DFT results

[rev-vdW-DF2] Rh(C2H4)2(acac) adsorbed on Rh(111) precovered with 1.3 acac per nm², 1.57 nm² cell, acac: acetylacetonate: shortest Rh_ads–Rh_surf distance = 3.02 angstrom, minimum bond length from adsorbed-species carbon to surface rhodium = 2.16 angstrom, minimum bond length from adsorbed-species oxygen to surface rhodium = 2.10 angstrom, longest intra-adsorbate Rh-C bond length = 2.13 angstrom, longest C-C bond length in the adsorbate = 1.51 angstrom, intramolecular Rh–O bond length of the adsorbed species = 2.09 angstrom